| compound | symmetry | system | theory | remark | result |
|---|---|---|---|---|---|
| fully oxygen-covered TiN(111), with the O adatoms extending the N sublattice and a third of them carrying H | - | Sn atom (in C6H20N3Sn, which has no bond to the surface; bonded to 3 N) of reacted Sn(NMe2)4 (split into C6H20N3Sn (with H2 from the slab, with no bond to the surface) and C2H7N (with H from the slab, with no bond to the surface)), surface coverage 1.08 nm⁻² | RPBE ΔSCF on r2SCAN+rVV10 geometries | not checked against measurements; an idealized termination; other products may be lower; the hole is probably overscreened in this small cell; a charge-transfer final state, so the main line may lie higher | core-level Sn 3d5/2 binding-energy shift (relative to Sn bonded to 4 N in gaseous Sn(NMe2)4, after adding the adsorbate-free surface's work function) -1.46 eV |
| second transition state in the aqueous oxidation of the Si-P bond of SiH2(OH)-PH2 (a cluster model of phosphorus-doped silicon) by peracetic acid | - | 3 further explicit waters, etchant at 1 mol/L, multistep oxidation; at this point: Si-O forms | ωB97M-V/SMD//B3LYP-D4 | - | WBI of the Si–P bond to the leaving group 0.82; IAO charge on the central Si atom 1.02 e; leaving P atom charge (IAO) 0.94 e; Wiberg index of the developing Si···O bond 0.06 |
| amorphous phase of In-Ga-Zn-O with 1:3:6 cation stoichiometry | - | O atom (bonded to 4 Zn; 3.01 Å from the defect) at an O vacancy holding one H (charge -1; as H on metal; the missing O was bonded to 1 In, 1 Ga and 2 Zn; nearest metals Ga at 1.9 Å, Zn at 2.0 Å, Zn at 2.3 Å, In at 2.9 Å and Zn at 3.5 Å) | LAK on r2SCAN geometries | such values missed their lab check; a learned potential made the glass; it may ionize in a larger cell; metals trap two of the electrons, and in HSE06 such forms are almost never as stable as charge +1 | electric quadrupole coupling constant C_Q of the O-17 nucleus 1.09 MHz |
| the gas-phase dissociation SnF3Cl⁺ → SnF2Cl⁺ + F | - | - | ωB97M-V//ωB97X-D3(BJ) | not checked against measurements | dissociation energy at 0 K 1.64 eV |
| gas-phase dissociation Mo(dmae)2⁺ → Mo(dmae)⁺ + dmae | - | dmae: 2-dimethylaminoethoxo | ωB97M-V//ωB97X-D3(BJ) | not checked against measurements | dissociation energy at 0 K 5.69 eV |
| Ta(N(CH3)2)5 adsorbed on Si-terminated TaSi2(10-12) | - | - | RPBE//rev-vdW-DF2 | the same calculation in rev-vdW-DF2 missed its lab check | binding energy to the surface (negative if bound) 0.63 eV; formation energy ΔEf with respect to solid tantalum and gaseous CH4, NH3 and H2 12.06 eV |
| bare amorphous InGaZnO4 | - | surface Zn atom (bonded to 3 O, and to N of the adsorbate; 1.5 Å below the adsorbate-free surface's top heavy atom) beside intact adsorbed ZrCp(NMe2)3, coverage 0.86 per nm² | r2SCAN ΔSCF on r2SCAN+rVV10 geometries | its lab check passed, but had no case like this; one small patch, and a learned potential made the glass; its calibration, in a metal, may not carry over; at best metastable, as a reacted form is lower | Zn 2p3/2 XPS binding energy referred to the vacuum level of the surface before adsorption and calibrated to a single measured peak 1027.14 eV |
| H3PO4 attack on a SiF3-OGe(OH)3 cluster representing oxidized SiGe with Si–O bond rupture in aqueous medium | - | 3 extra explicit H2O, [etchant] = 1 M, associative pathway | ωB97M-V/SMD//B3LYP-D4 | this method missed its lab check | gas-phase ΔEel part of the activation Gibbs energy at 25 °C -102.3 kJ mol⁻¹; continuum solvation term of the activation Gibbs energy ΔG‡ at 25 °C 61.7 kJ mol⁻¹; vibrational zero-point term in the activation Gibbs energy at T = 25 °C 10.5 kJ mol⁻¹; thermal correction to ΔH‡ at 25 °C (ZPE not included) -7.1 kJ mol⁻¹; -TΔS term in the Gibbs free energy barrier at 25 °C 74.0 kJ mol⁻¹ |
| CHNC/Ru(0001) adsorption system | - | - | RPBE//rev-vdW-DF2 | the same calculation in rev-vdW-DF2 missed its lab check | formation energy referenced to gas-phase CH4, NH3 and H2 4.08 eV |
| the reaction SiCl3OCH(CH3)2* → SiCl2OCH(CH3)2* + Cl* on Si-terminated C49-TiSi2(021) (axes a < c < b) | - | - | harmonic transition-state theory on RPBE//rev-vdW-DF2 | the saddle is mainly another motion than the bond's breaking | log10 of the reverse reaction rate per site in s⁻¹ at unit coverages and 300 °C -0.3; base-10 logarithm of the reactive sticking coefficient at 300 °C -17.5 |
| CH3Cl surface species on a Mo5Si3(110) slab with silicon termination | - | - | detailed balance with unit sticking on r2SCAN+rVV10//rev-vdW-DF2 | the same calculation in rev-vdW-DF2 missed its lab check on binding energies | log10 k_des(200 °C) in s⁻¹ 10.6; log10 k_des(300 °C) in s⁻¹ 11.4; log10 k_des(400 °C) in s⁻¹ 12.0 |
| MnOCl + O⁻ channel of DEA to gaseous MnO2Cl | - | - | PBE0-D3(BJ)//ωB97X-D3(BJ) | not checked against measurements; a ground state's spin is unsure | 0 K thermochemical threshold energy 1.92 eV |
| disordered RuO2 layer on Ru(0001), with 3.8 OH per nm² (a model of ruthenium's native oxide) | - | HfCl4 adsorbed on a full inhibitor layer of (dimethylamino)trimethylsilane (bound by SiMe3(NMe2) + H* → SiC3H9* + C2H7N; 2.5 per nm²), 1.57 nm² cell, gas at 10 Pa | transition-state theory on optB88-vdW//r2SCAN+rVV10 | not checked against measurements; its electronic state is in doubt; one patch of a glass that a learned potential made; with estimated vibrations | base-10 logarithm of the equilibrium fractional coverage of the intact adsorbate at 250 °C, without reactions -8.3 |
| a free-standing (-111) film of 5 cation layers cut from monoclinic (P21/c) ZrO2 | - | with 1 NH3 taken up on each face per 44 Å² cell | r2SCAN+rVV10 | the same calculation in HSE06 missed its lab check; sensitive to the arrangement of H; the k-mesh can miss a band edge | ionization energy from the bulk VBM averaged over both surfaces 5.68 eV |
| CH3NH(ads) → CH3N(ads) + H(ads) on the Mo(321) surface | - | - | harmonic transition-state theory on optB88-vdW//rev-vdW-DF2 | the same calculation in rev-vdW-DF2 missed its lab check on barriers | log10 of the forward rate coefficient in s⁻¹ at 200 °C 3.9; log10 of the forward rate coefficient in s⁻¹ at 300 °C 5.5; log10 of the forward rate coefficient in s⁻¹ at 400 °C 6.6; log10 of the reverse reaction rate per site in s⁻¹ at unit coverages and 300 °C -0.2 |
| gaseous PhNMe2 | - | name: N,N-dimethylaniline | ωB97M-V//ωB97X-D3(BJ) | - | energy change on structural relaxation of the cation after vertical ionization -0.19 eV |
| the gas-phase reaction SiMe3(SMe) → SiMe3 + SMe | - | - | CCSD(T)//PBE0-D3(BJ) | not checked against measurements | bond dissociation enthalpy at 298 K 372.7 kJ mol⁻¹ |
| gas-phase dissociative ionization e⁻ + AlCl3(NHMe2) → AlCl3 + HNMe2⁺ + 2 e⁻ | - | - | CCSD(T)//ωB97X-D3(BJ) | not checked against measurements | 0 K thermochemical threshold energy 10.18 eV |
| gas-phase dissociative ionization e⁻ + Ni(PMe3) → Ni⁺ + PMe3 + 2 e⁻ | - | - | r2SCAN-D4//ωB97X-D3(BJ) | not checked against measurements; a ground state's spin is unsure | 0 K thermochemical threshold energy 9.86 eV |
| gas-phase reaction ScEt3 + H2O → ScEt2(OH) + C2H6 | - | - | r2SCAN-D4//PBE0-D3(BJ) | not checked against measurements | molar enthalpy of reaction, Δ_rH_m, at 298 K -197.7 kJ mol⁻¹ |
| one Ir atom on free-standing monolayer h-BN with a six-atom hole (one ring) whose 6 rim atoms each carry one H | - | at the saddle point for penetration through the sheet | r2SCAN+rVV10 | the top is a crossing of two electronic states | energy penalty for distorting the sheet 0.66 eV |
| Ta(NtBu)(NEt2)3 adsorbed on amorphous Al2O3 with 7.2 F per nm² | - | not dissociated, surface concentration 0.45E14 cm-2 | r2SCAN+rVV10 | not checked against measurements; one small patch, and a learned potential made the glass; the surface is metastable, as it has a lower form; a bond of the surface opens | ΔE_ads (negative means binding) -2.33 eV |
| β-Si3N4 | P63/m | Ta on Si's site | r2SCAN with HSE06 band edges | such peaks were too low in GaN; this method missed its lab check on levels | luminescence band maximum for radiative capture of a hole by the defect with charge 0 2.38 eV |
| GaN in the flat-layer P6_3/mmc-type hexagonal structure (planarity imposed), 25% of cation sites occupied by Sc | - | film constrained in plane to the (0001) net of the wurtzite phase, equibiaxial strain -1%, alloy modeled by one Ga36Sc12N48 SQS | HSE06 on r2SCAN+rVV10 geometries | not checked against measurements | highest occupied level with respect to that of the wurtzite film, using the anions for alignment 0.70 eV; ΔEc (conduction-band edge minus that of the wurtzite film, anion-referenced) 0.24 eV |